Computed values

formula; system; method; remark; result
a-TiO2 with an OH site density of 4.1 sites/nm²; reaction O-H* + HfCpCl3 → O-HfCl3* + CpH (HfCpCl3 = trichloro(cyclopentadienyl)hafnium), slab cell with a surface area of 1.46 nm²; r2SCAN+rVV10; "not checked against measurements; one patch of a glass that a learned potential made"; "reaction energy with the products still adsorbed, referenced to the separated reactants -1.11 eV; ΔE_rxn (separated reactants → separated products) -0.47 eV; reaction energy for desorption of the gaseous product 0.64 eV"
surface reaction CH3NC(CH)O_ads → CH3NC(C)O_ads + H_ads on single-crystal Ru(10-11); -; r2SCAN+rVV10//rev-vdW-DF2; not checked against measurements; reaction energy at infinite separation of the adsorbed species -0.52 eV
(NH2 + H)/AlN(10-10) at a coverage of one NH2 on each surface Al and one H on each surface N; "reaction N-AlMe(OiPr)* + N → N-AlMe(OCMe2)* + NH (hydrogen abstraction by a radical; following N-H* + AlMe2(OiPr) → N-AlMe(OiPr)* + CH4; the grafted Al is bonded to one N and one NH2 of the surface), lateral cell size 0.93 nm²"; r2SCAN+rVV10; not checked against measurements; "ΔE_rxn (separated reactants → separated products) 0.36 eV; pre-desorption reaction energy E_rxn (vs. separated reactants) 0.08 eV; ΔE for desorption of the volatile product 0.28 eV"
reaction Mo(N(CH3)2)4(NH)* → Mo(HN(CH3)2)(N(CH3)2)3N* on Mo/N-terminated β-Mo2N(001); -; optB88-vdW//rev-vdW-DF2; this method puts whole depositions too far uphill; reaction energy at infinite separation of the adsorbed species 0.48 eV